Computed values

CeO (cerium oxide) in Fm-3m
functional: DFT-r2SCAN
ΔEf: -3.08 eV/atom

MnNiSTe in R3m
functional: r2SCAN+rVV10
vibrational contribution to the free energy at 50 K: 32 meV per atom
vibrational contribution to the free energy at 100 K: 27 meV per atom
vibrational contribution to the free energy at 200 K: 8 meV per atom
vibrational contribution to the free energy at 298 K: -23 meV per atom
vibrational contribution to the free energy at 600 K: -159 meV per atom
vibrational contribution to the free energy at 1000 K: -399 meV per atom

Cu2CdO4 (copper cadmium oxide) in I4_1/a, at T = 300 K
functional: DFT-r2SCAN
lattice heat conductivity: 9.1 W m-1 K-1
isotopically pure lattice thermal conductivity: 9.2 W m-1 K-1
lattice thermal conductivity of a polycrystal with 100 nm grains: 5.7 W m-1 K-1
phonon thermal diffusivity: 3.1 mm²/s
ρc_v: 2.96 MJ/(m³ K)
mode-heat-capacity-weighted average anharmonic linewidth as a percentage of frequency: 1.5

Cu3Si (copper silicide) in Pmmn
functional: DFT-r2SCAN
SC transition temperature (mu star = 0.10): 0.00 K
SC transition temperature (mu star = 0.16): 0.00 K

NbIrS4 (niobium iridium sulfide) in Pmn2_1, hole transport
functional: HSE06 + SOC
S at carrier concentration 1e+18 cm⁻³ and T = 900 K: -162 uV/K
S at carrier concentration 1e+19 cm⁻³ and T = 900 K: 376 uV/K
S at carrier concentration 1e+20 cm⁻³ and T = 900 K: 325 uV/K
S at carrier concentration 1e+21 cm⁻³ and T = 900 K: 146 uV/K

BiO4P in P2_1/m, at T = 300 K
functional: DFT-r2SCAN
cubic force at classical thermal amplitudes (% of harmonic): 13
four-phonon percentage of the total scattering rate of heat-carrying phonons: 15
coherence contribution to lattice thermal conductivity in percent: 7

Li2PdH2 in I4/mmm
functional: DFT-r2SCAN
one-dimensional r.m.s. amplitude of vibration of lithium atoms at 298 K: 0.125 Å
one-dimensional r.m.s. amplitude of vibration of palladium atoms at 298 K: 0.092 Å
one-dimensional r.m.s. amplitude of vibration of hydrogen atoms at 298 K: 0.176 Å

intermetallic VFeRuAl in F-43m, at T = 600 K
functional: DFT-r2SCAN
upper cut-off frequency enclosing 50% of the integrated spectral thermal conductivity κ(ω): 131 1/cm
upper cut-off frequency enclosing 90% of the integrated spectral thermal conductivity κ(ω): 275 1/cm

langasite-type Ga3NbO14Si2Sr3
functional: DFT-r2SCAN
avg. on-site spring constant k of Sr: 109 N/m
avg. on-site spring constant k of Ga: 365 N/m
avg. on-site spring constant k of Nb: 464 N/m
avg. on-site spring constant k of Si: 737 N/m
avg. on-site spring constant k of O: 268 N/m

cubic O3Y2, at T = 600 K
functional: DFT-r2SCAN
cubic force at classical thermal amplitudes (% of harmonic): 20
four-phonon percentage of the total scattering rate of heat-carrying phonons: 4
coherence contribution to lattice thermal conductivity in percent: 15

AlAsBiO6 in P-31c
functional: r2SCAN + SOC
remark: The undoped crystal's own electrons and holes change the coefficient by 10 μV/K or more up to 10²¹ per cm³ at 300 K, up to 10²¹ at 600 K and up to 10²¹ at 900 K, and the second set's often at heavier doping and lower temperature too. Those values hang on the overlap, and on giving electrons and holes the same relaxation time. r2SCAN can close a real gap. HSE06 gives these bands no gap
a-axis Seebeck coefficient αa (undoped, T = 300 K): -1 uV/K
a-axis Seebeck coefficient αa (undoped, T = 600 K): 4 uV/K
a-axis Seebeck coefficient αa (undoped, T = 900 K): 11 uV/K
intrinsic Scc(300 K): 6 uV/K
intrinsic Scc(600 K): 9 uV/K
intrinsic Scc(900 K): 14 uV/K

pyrochlore Dy2O7Tc2
functional: DFT-r2SCAN
remark: without LO-TO splitting
maximum zone-center phonon frequency (no LO-TO splitting): 747 1/cm